Calculated properties

DD-r2SCAN predicts that Pt on a lattice site neighboring interstitial Na in Si (elemental silicon) (net spin 0 μB at charge +1 and 1 μB at charge 0) (remark: the spin is unsure; such values missed their lab check) has a FWHM at 0 K of the luminescence from electron capture by a centre of charge +1 of 0.11 eV.